Sc2MnTiO6 (R3) | hybrid DFT (HSE06) | net magnetic moment 0.5 μB per atom
KNiRhCl6 (P-31c) | DFT (PBEsol) | net magnetic moment 0.2 μB per atom
YbMnIn5 (P4/mmm) | WC+SOC | net magnetic moment 0.4 μB per atom
Fe3Zn (Fm-3m) | hybrid DFT (HSE06) | net magnetic moment 2.1 μB per atom